First-principles data

KBa2AgBr6 (R3) by r²SCAN -> calculated band gap 3.8 eV
HfZrPd₂Cu₂Al₂ (P4̄m2, #115) by r²SCAN -> volume 16 Å³ per atom
LiPd₂Cu₉ (P3̄m1, #164) by LDA (VWN) -> density of states within about 0.4 eV of the Fermi level 0.320 states/eV per atom
phosphorus trichloride (PCl₃) (P6₃, #173) by HSE06+D3 -> volume 33 Å³ per atom